Calculated properties

We ran RPBE on the (110) surface of RuCuGa2 (space group Fm-3m) (slab: large) and found that its RPBE-calculated hydrogen adsorption energy ΔE_H* is -0.208 eV.
When monoclinic Hf2TiO6 (space group #14) is calculated with r2SCAN+rVV10, the calculated band gap is 3.16 eV.